First-principles data

crystal, symmetry, functional, result
RbAgUSe3, Cmcm, r2SCAN+rVV10, Bader partial charge averaged over Rb sites 0.81 e; Bader partial charge averaged over Ag sites 0.16 e; Bader partial charge averaged over U sites 1.97 e; Bader partial charge averaged over Se sites -0.98 e
orthorhombic cesium copper palladium oxide Cs₂CuPdO₄, Amm2, r²SCAN, ΔEf -1.0 eV per atom
orthorhombic Sc-Ru-Ga compound ScRu₅Ga₆, Immm, r²SCAN, calculated band-gap energy 0.0 eV
tetragonal strontium palladium platinum germanide SrPdPtGe₂, P4/nmm, r²SCAN, average Bader volume per Sr atom 17.8 Å^3; average Bader volume per Pd atom 20.9 Å^3; average Bader volume per Pt atom 25.0 Å^3; average Bader volume per Ge atom 17.4 Å^3
Th3PaSe4, I4/mmm, r2SCAN+rVV10, plasma energy ħω_p 3.52 eV; root mean square (RMS) electron velocity on the Fermi surface 3.75 ×10⁵ m/s; resistivity–mean free path product (ρλ) 16.4 ×10⁻¹⁶ Ω m²; lowest free-carrier plasma energy 3.36 eV; maximum Drude plasma frequency 3.82 eV; ρ × λ (best axis) 15.7 ×10⁻¹⁶ Ω m²
tetragonal Mg-Pd-Zn compound MgPd₂Zn₂, P4/mbm, r²SCAN, small-sphere absorption in water over the 400–700 nm range 22 μm²/μm³; small-sphere absorption in water over the 700–1350 nm range 6.9 μm²/μm³
CaScRh4, F-43m, r²SCAN, wavelength of the reflectance dip 520 nm; reflectance R(λ_dip) 64 %
triclinic PtS₄F, P1̄, r2SCAN+rVV10, DOS effective mass m*_DOS (holes) 1.4 m0; hole effective density of states (Nv) at 300 K 4.1e+19 cm⁻³; energy separation ΔE to the next valence band 0.18 eV
monoclinic BaAsF, C2/m, r2SCAN+rVV10, bare conduction-electron plasma energy Ep 2.47 eV; minimum Drude plasma frequency over polarization directions 0.37 eV; lowest plasmon frequency 7.74 eV; threshold photon energy ħω_ib for interband absorption 0.41 eV; solar absorptivity of the opaque material 67 %; visible transmittance T_vis at a film thickness of 10 nm 45 %
CuAl, C2/m, r²SCAN, bare conduction-electron plasma energy Ep 6.52 eV; minimum Drude plasma frequency over polarization directions 5.96 eV; lowest plasmon frequency 16.91 eV; plasmonic FOM (−Re ε/Im ε) at 633 nm 0.16; solar absorptivity of the opaque material 31 %; visible transmittance T_vis at a film thickness of 10 nm 10 %
triclinic C₁₅H₂₀O₄S, P1̄, r2SCAN+rVV10, ΔEf -0.2 eV per atom
rhombohedral TiSeS, R3m, r2SCAN+rVV10, Vzz at the Ti nucleus -1.80 ×10²¹ V/m²; EFG asymmetry parameter η at the Ti site 0.00; modulus of the titanium nuclear quadrupole coupling e²Qq/h 10.7 MHz; Ti NQR frequency ν_NQR (highest line) 2.30 MHz; Vzz at the Se nucleus -7.04 ×10²¹ V/m²; EFG asymmetry parameter η at the Se site 0.00